Relaxed structures from a DFT study of Fe on In's site at the In core of the 90° Shockley partial in InP (F-43m)

They can include metastable forms and reference structures, such as a clean host or a free molecule. Learned potentials proposed many of the starting structures, and made any amorphous part.

The defect in the dipole's cell (FeIn287P288, charge -1, net moment 4 μB), relaxed in r2SCAN:
576
Lattice="20.4103 -20.5032 0.021 22.9027 20.5032 -0.0398 0 0 16.707" pbc="T T T"
P 21.237 -17.522 0.041
In 23.627 -16.659 0.036
P 16.281 -14.098 0.033
P 23.516 -14.101 0.017
In 18.696 -13.244 0.027
P 11.416 -10.679 0.037
P 18.672 -10.679 0.014
In 13.84 -9.814 0.013
In 21.085 -9.827 0.005
In 30.688 -6.451 -0.005
In 8.964 -6.365 0.027
P 37.67 -3.888 0.018
P 8.882 -3.797 0.03
In 3.976 -2.987 0.033
P 39.744 -0.441 -0.004
Fe 15.206 0.716 0.019
P 36.882 2.93 0.023
P 7.951 2.982 -0.009
In 39.289 3.837 0.01
P 31.885 6.349 0.029
P 17.42 6.426 -0.018
P 24.596 6.421 -0.02
In 34.312 7.232 0.013
In 27.023 7.262 -0.011
P 19.83 9.831 -0.008
P 27.056 9.827 -0.006
In 15.045 10.653 0.01
In 22.23 10.69 -0.012
In 29.478 10.681 0.01
P 22.183 13.245 -0.006
P 29.452 13.251 -0.003
In 17.38 14.074 -0.002
In 24.588 14.099 -0.008
P 24.471 16.655 -0.009
In 19.625 17.51 -0.003
P 3.591 -0.444 0.109
In 1.165 0.429 0.057
In 8.316 0.422 0.064
In 31.889 3.761 0.075
P 15 13.193 0.058
In 33.12 -3.055 0.189
P 33.818 -0.644 0.715
P 35.973 -0.523 1.933
In 11.689 0.64 1.853
In 12.664 -6.336 2.046
P 27.206 -3.869 2.045
P 12.736 -3.752 1.957
In 29.606 -3.042 2.046
In 15.234 -2.926 2.031
P 29.976 -0.501 1.953
P 15.657 -0.378 1.994
P 22.925 -0.429 2.032
In 18.122 0.436 2.031
In 25.377 0.441 1.956
P 25.702 2.988 2.036
P 11.414 3.126 2.047
In 28.169 3.808 2.041
In 9.064 7.297 2.031
P 17.631 -17.514 2.131
In 20.034 -16.656 2.127
P 19.915 -14.098 2.112
P 27.089 -14.058 2.074
In 15.025 -13.284 2.122
In 22.317 -13.245 2.104
P 15.034 -10.696 2.108
P 22.283 -10.687 2.091
P 29.452 -10.672 2.067
In 31.866 -9.889 2.071
In 10.211 -9.784 2.128
In 17.457 -9.831 2.104
In 24.681 -9.823 2.085
P 31.851 -7.359 2.065
P 17.511 -7.259 2.099
P 24.711 -7.27 2.073
P 10.223 -7.192 2.117
In 19.939 -6.408 2.084
In 27.112 -6.423 2.065
P 5.24 -3.819 2.131
P 20.088 -3.847 2.08
In 22.514 -2.971 2.056
In 36.505 -3.013 2.117
In 40.869 0.434 2.1
P 4.412 2.975 2.097
P 18.471 2.984 2.053
In 35.562 3.679 2.115
In 6.766 3.903 2.055
In 13.829 3.919 2.064
In 20.877 3.856 2.054
P 35.508 6.296 2.09
P 20.992 6.414 2.069
P 28.241 6.381 2.067
P 13.844 6.452 2.064
In 30.68 7.223 2.122
In 16.246 7.273 2.074
In 23.399 7.279 2.069
P 16.242 9.813 2.093
P 23.433 9.838 2.079
P 30.702 9.81 2.098
In 18.632 10.682 2.081
In 25.847 10.694 2.081
P 18.577 13.231 2.089
P 25.816 13.257 2.084
In 20.966 14.095 2.082
In 28.232 14.121 2.089
P 20.839 16.645 2.08
In 23.225 17.51 2.075
P 22.878 20.058 2.082
In 34.226 -6.494 2.189
In 7.657 -2.92 2.155
In 4.84 0.433 2.161
P 33.036 2.859 2.212
P 34.163 -3.968 2.311
P 7.313 -0.37 2.264
In 32.325 0.367 2.493
P 12.362 -0.484 4.006
In 28.806 0.421 4.001
P 30.637 -4.074 4.114
P 23.669 -3.85 4.144
In 11.609 -2.967 4.118
In 26.077 -2.988 4.13
P 26.415 -0.442 4.101
In 21.724 0.44 4.12
In 37.206 0.396 4.052
P 22.065 2.988 4.135
In 24.495 3.85 4.126
P 24.608 6.414 4.148
P 10.259 6.508 4.127
P 21.238 -17.522 4.213
In 23.632 -16.663 4.207
P 16.283 -14.106 4.205
P 23.51 -14.109 4.192
In 18.697 -13.25 4.198
In 25.9 -13.249 4.181
P 11.419 -10.692 4.207
P 18.676 -10.687 4.186
P 25.854 -10.7 4.171
In 28.249 -9.866 4.159
In 13.832 -9.786 4.188
In 21.087 -9.834 4.179
P 21.133 -7.274 4.167
P 28.244 -7.33 4.154
P 13.858 -7.196 4.166
In 30.66 -6.59 4.156
In 16.301 -6.359 4.173
In 23.538 -6.405 4.158
In 9.022 -6.268 4.212
P 37.694 -3.87 4.204
P 16.408 -3.782 4.16
P 9.049 -3.656 4.222
In 3.944 -2.991 4.207
In 18.881 -2.961 4.152
P 3.576 -0.445 4.195
P 19.265 -0.418 4.152
P 39.691 -0.435 4.172
In 1.158 0.428 4.19
In 14.74 0.46 4.213
P 29.353 2.939 4.154
P 14.939 3.005 4.151
P 36.873 2.958 4.195
P 7.879 3.105 4.17
In 39.291 3.831 4.173
In 17.339 3.858 4.154
In 10.247 3.982 4.183
P 31.878 6.337 4.229
P 17.409 6.409 4.166
In 34.313 7.216 4.178
In 12.665 7.293 4.155
In 19.807 7.272 4.159
In 27.034 7.268 4.151
P 12.65 9.826 4.154
P 19.824 9.824 4.168
P 27.076 9.84 4.163
In 15.054 10.639 4.188
In 22.223 10.687 4.167
In 29.499 10.715 4.179
P 15.025 13.17 4.229
P 22.173 13.242 4.172
P 29.503 13.299 4.173
In 17.387 14.087 4.181
In 24.576 14.095 4.169
P 24.446 16.649 4.167
In 19.646 17.529 4.17
In 31.864 3.747 4.294
In 32.935 -3.12 4.395
In 8.372 0.592 4.424
P 32.239 -0.632 4.98
In 10.838 0.598 5.734
P 30.18 -0.65 5.876
P 24.701 -7.277 6.249
P 17.519 -7.249 6.248
In 19.944 -6.403 6.249
In 27.104 -6.447 6.243
P 27.179 -3.896 6.226
P 20.085 -3.844 6.229
In 29.583 -3.139 6.188
In 22.511 -2.974 6.23
P 36.155 -0.456 6.201
P 22.896 -0.431 6.208
In 40.885 0.434 6.248
In 25.314 0.458 6.204
P 11.444 3.046 6.203
P 18.489 2.982 6.244
P 25.678 3 6.224
In 28.13 3.845 6.215
In 20.897 3.85 6.23
P 13.841 6.436 6.235
P 20.998 6.41 6.243
P 28.23 6.408 6.248
In 9.063 7.295 6.231
In 23.406 7.27 6.237
P 17.618 -17.516 6.308
In 20.025 -16.663 6.302
P 19.908 -14.102 6.29
P 27.085 -14.064 6.284
In 22.312 -13.252 6.282
In 15.069 -13.238 6.292
P 15.052 -10.665 6.273
P 22.277 -10.692 6.27
P 29.451 -10.67 6.253
In 31.86 -9.87 6.267
In 10.216 -9.789 6.295
In 17.473 -9.816 6.269
In 24.674 -9.829 6.257
P 31.846 -7.337 6.268
P 10.229 -7.197 6.295
In 34.237 -6.502 6.331
In 12.667 -6.325 6.28
P 5.204 -3.853 6.286
P 12.739 -3.735 6.292
In 36.496 -2.997 6.282
In 7.608 -2.934 6.294
In 15.242 -2.922 6.289
P 7.009 -0.439 6.343
In 4.637 0.423 6.328
In 18.122 0.438 6.283
P 4.385 2.98 6.285
In 35.65 3.823 6.298
In 6.75 3.892 6.285
In 13.826 3.892 6.251
P 35.556 6.394 6.274
In 30.669 7.246 6.296
In 16.238 7.271 6.259
P 16.242 9.814 6.278
P 23.432 9.828 6.251
P 30.699 9.826 6.273
In 18.633 10.682 6.258
In 25.845 10.677 6.252
P 18.583 13.229 6.266
P 25.802 13.238 6.254
In 20.969 14.103 6.262
In 28.215 14.095 6.256
P 20.844 16.655 6.262
In 23.23 17.521 6.26
P 22.918 20.074 6.258
P 34.179 -3.972 6.416
P 15.663 -0.382 6.408
P 33.219 2.934 6.383
In 33.781 0.426 6.728
P 10.568 -0.451 8.074
In 29.124 0.422 8.114
P 26.613 -0.43 8.207
P 25.868 -10.658 8.348
In 28.269 -9.819 8.338
P 21.128 -7.262 8.344
P 28.285 -7.274 8.335
P 13.892 -7.242 8.343
In 30.69 -6.452 8.348
In 16.329 -6.403 8.348
In 23.539 -6.397 8.337
P 30.737 -3.905 8.317
P 16.476 -3.846 8.334
P 23.679 -3.835 8.32
In 18.922 -2.988 8.332
In 26.091 -2.957 8.306
In 11.268 -2.924 8.283
P 19.36 -0.454 8.314
In 21.762 0.446 8.302
In 37.315 0.366 8.316
P 7.939 2.981 8.344
P 22.072 2.994 8.323
P 29.394 2.967 8.276
P 15.015 3.112 8.338
In 10.291 3.906 8.299
In 17.39 3.917 8.336
In 24.494 3.866 8.317
P 10.259 6.449 8.304
P 24.599 6.421 8.333
P 17.446 6.456 8.342
In 12.657 7.27 8.322
In 19.838 7.301 8.334
In 27.024 7.259 8.342
P 12.652 9.804 8.324
P 19.839 9.849 8.346
P 27.053 9.822 8.347
In 22.239 10.7 8.341
P 22.185 13.252 8.348
In 24.588 14.102 8.346
P 24.466 16.656 8.346
P 21.228 -17.523 8.395
In 23.616 -16.658 8.391
P 16.282 -14.099 8.387
P 23.513 -14.1 8.372
In 18.696 -13.243 8.379
In 25.892 -13.204 8.358
P 11.416 -10.681 8.391
P 18.671 -10.677 8.364
In 13.84 -9.817 8.369
In 21.085 -9.824 8.357
In 8.949 -6.383 8.385
P 37.672 -3.885 8.372
P 8.853 -3.825 8.389
In 3.97 -2.987 8.388
P 39.751 -0.439 8.351
In 1.158 0.428 8.412
In 8.183 0.406 8.426
P 36.883 2.93 8.376
In 31.887 3.76 8.428
In 39.29 3.836 8.365
P 31.884 6.348 8.383
In 34.312 7.23 8.366
In 15.045 10.656 8.365
In 29.474 10.672 8.364
P 15.001 13.196 8.412
P 29.44 13.238 8.351
In 17.381 14.077 8.352
In 19.627 17.512 8.35
In 33.121 -3.055 8.543
P 3.581 -0.444 8.463
In 14.545 0.604 8.537
P 33.818 -0.644 9.069
In 12.068 0.602 9.829
P 12.754 -3.727 10.296
P 29.969 -0.5 10.304
P 35.974 -0.521 10.287
In 25.389 0.444 10.305
P 27.089 -14.062 10.43
P 22.282 -10.685 10.444
P 29.451 -10.671 10.42
In 31.865 -9.887 10.428
In 24.679 -9.82 10.439
P 31.851 -7.357 10.421
P 24.709 -7.266 10.426
In 19.938 -6.408 10.436
In 27.11 -6.419 10.419
In 12.67 -6.31 10.397
P 27.202 -3.865 10.398
P 20.09 -3.846 10.43
In 22.516 -2.967 10.408
In 29.604 -3.041 10.398
In 15.279 -2.934 10.403
P 15.918 -0.448 10.436
P 22.942 -0.427 10.378
In 18.286 0.433 10.429
P 11.435 3.043 10.378
P 18.514 2.988 10.418
P 25.707 2.991 10.392
In 28.173 3.81 10.395
In 6.757 3.895 10.405
In 20.908 3.865 10.417
In 13.793 3.956 10.395
P 35.508 6.295 10.444
P 21.006 6.421 10.424
P 28.244 6.383 10.421
P 13.848 6.484 10.424
In 9.064 7.297 10.38
In 16.252 7.284 10.43
In 23.41 7.284 10.425
P 16.247 9.824 10.448
P 23.437 9.842 10.433
In 18.635 10.69 10.436
In 25.849 10.695 10.436
P 18.579 13.237 10.444
P 25.814 13.256 10.438
In 20.969 14.099 10.437
In 28.229 14.117 10.445
P 20.84 16.649 10.435
In 23.226 17.512 10.431
P 22.886 20.061 10.447
P 17.631 -17.514 10.487
In 20.034 -16.655 10.484
P 19.915 -14.096 10.466
In 15.025 -13.285 10.476
In 22.317 -13.244 10.459
P 15.034 -10.697 10.463
In 10.215 -9.779 10.482
In 17.458 -9.832 10.456
P 17.512 -7.261 10.451
P 10.232 -7.188 10.469
In 34.227 -6.492 10.543
P 5.231 -3.824 10.485
In 36.506 -3.011 10.472
In 7.65 -2.929 10.516
In 4.81 0.43 10.53
In 40.875 0.434 10.459
P 4.4 2.974 10.452
In 35.562 3.678 10.468
In 30.682 7.225 10.476
P 30.705 9.812 10.452
P 7.264 -0.386 10.649
P 33.034 2.859 10.565
P 34.163 -3.967 10.666
In 32.321 0.368 10.844
P 12.354 -0.427 12.211
In 28.805 0.422 12.357
In 37.206 0.396 12.406
P 23.511 -14.109 12.548
In 25.902 -13.25 12.533
P 18.675 -10.686 12.541
P 25.853 -10.699 12.525
In 28.249 -9.865 12.512
In 13.831 -9.781 12.54
In 21.086 -9.832 12.533
P 21.131 -7.272 12.522
P 28.243 -7.329 12.507
P 13.859 -7.191 12.516
In 30.659 -6.588 12.511
In 16.307 -6.371 12.535
In 23.536 -6.402 12.512
P 30.635 -4.073 12.467
P 16.427 -3.804 12.534
P 23.668 -3.846 12.499
In 18.895 -2.968 12.513
In 26.075 -2.984 12.485
In 11.645 -2.89 12.453
P 19.373 -0.438 12.547
P 26.413 -0.438 12.459
P 39.691 -0.434 12.527
In 14.75 0.409 12.513
In 21.798 0.442 12.497
P 29.354 2.941 12.51
P 14.939 2.977 12.457
P 22.083 2.994 12.502
P 36.873 2.958 12.549
P 7.888 3.094 12.513
In 17.327 3.846 12.498
In 39.291 3.831 12.528
In 24.507 3.856 12.487
In 10.26 3.967 12.457
P 17.413 6.402 12.515
P 24.616 6.419 12.505
P 10.261 6.498 12.469
In 34.313 7.218 12.532
In 12.663 7.296 12.513
In 19.807 7.27 12.511
In 27.04 7.273 12.507
P 12.649 9.829 12.513
P 19.825 9.824 12.521
P 27.081 9.844 12.518
In 15.054 10.641 12.541
In 22.224 10.688 12.521
In 29.504 10.721 12.532
P 22.174 13.242 12.526
P 29.512 13.306 12.525
In 17.388 14.088 12.536
In 24.577 14.096 12.524
P 24.448 16.65 12.523
In 19.646 17.529 12.526
P 21.24 -17.522 12.572
In 23.634 -16.664 12.565
P 16.283 -14.106 12.559
In 18.696 -13.249 12.552
P 11.42 -10.69 12.562
In 9.033 -6.254 12.559
P 37.694 -3.869 12.559
P 9.076 -3.644 12.567
In 3.946 -2.993 12.563
P 3.588 -0.444 12.585
In 1.167 0.429 12.561
In 31.864 3.748 12.648
P 31.879 6.338 12.584
P 15.025 13.172 12.584
In 32.934 -3.12 12.749
In 8.384 0.581 12.772
P 32.237 -0.631 13.332
In 10.903 0.644 13.983
P 30.179 -0.649 14.23
In 29.581 -3.138 14.542
P 11.435 3.081 14.523
In 13.83 3.86 14.548
P 19.908 -14.102 14.644
P 27.091 -14.067 14.635
In 22.312 -13.251 14.635
In 15.068 -13.237 14.645
P 15.051 -10.663 14.625
P 22.276 -10.692 14.624
P 29.452 -10.674 14.604
In 31.859 -9.869 14.624
In 10.219 -9.782 14.649
In 17.473 -9.819 14.627
In 24.674 -9.828 14.609
P 17.521 -7.255 14.613
P 24.7 -7.276 14.602
P 31.845 -7.337 14.624
P 10.234 -7.189 14.645
In 19.946 -6.406 14.609
In 27.104 -6.447 14.597
In 12.67 -6.311 14.626
P 27.178 -3.896 14.579
P 5.217 -3.849 14.639
P 20.091 -3.849 14.594
P 12.746 -3.721 14.632
In 22.516 -2.975 14.591
In 36.494 -2.998 14.636
In 7.628 -2.944 14.632
In 15.25 -2.917 14.648
P 36.153 -0.457 14.553
P 22.92 -0.435 14.599
In 18.14 0.426 14.613
In 40.883 0.435 14.605
In 25.33 0.459 14.576
P 4.402 2.979 14.64
P 18.473 2.978 14.596
P 25.684 3.003 14.586
In 20.881 3.849 14.586
In 28.134 3.848 14.573
In 6.767 3.889 14.625
P 13.848 6.411 14.583
P 20.995 6.407 14.596
P 28.233 6.411 14.604
P 35.556 6.395 14.628
In 9.068 7.29 14.571
In 16.236 7.268 14.601
In 23.404 7.27 14.592
P 16.241 9.81 14.629
P 23.432 9.829 14.605
P 30.702 9.831 14.627
In 18.632 10.678 14.61
In 25.846 10.68 14.606
P 18.583 13.226 14.62
P 25.808 13.241 14.608
In 20.969 14.101 14.616
In 28.222 14.098 14.606
P 20.844 16.653 14.617
In 23.23 17.52 14.616
P 22.914 20.072 14.618
P 17.619 -17.515 14.663
In 20.027 -16.662 14.658
In 34.236 -6.501 14.685
P 7.076 -0.44 14.735
P 15.681 -0.378 14.735
In 4.687 0.425 14.704
P 33.219 2.934 14.737
In 35.649 3.824 14.652
In 30.672 7.251 14.651
P 34.177 -3.971 14.77
In 33.78 0.426 15.081
P 10.818 -0.377 16.446
In 29.131 0.422 16.472
In 11.308 -2.916 16.642
P 26.622 -0.433 16.574
P 29.397 2.967 16.632
In 10.285 3.928 16.613
In 25.894 -13.204 16.706
P 25.868 -10.658 16.7
In 28.27 -9.823 16.689
P 21.131 -7.265 16.702
P 28.286 -7.278 16.688
P 13.889 -7.238 16.692
In 16.326 -6.399 16.707
In 23.541 -6.4 16.693
P 30.737 -3.905 16.67
P 16.473 -3.838 16.698
P 23.683 -3.839 16.678
In 18.922 -2.986 16.689
In 26.094 -2.96 16.663
P 19.326 -0.45 16.685
In 21.737 0.443 16.671
In 37.311 0.366 16.668
P 14.932 3.003 16.676
P 22.059 2.991 16.676
In 17.318 3.882 16.677
In 24.484 3.865 16.671
P 10.263 6.462 16.657
In 12.669 7.258 16.665
In 19.817 7.279 16.685
P 12.656 9.793 16.676
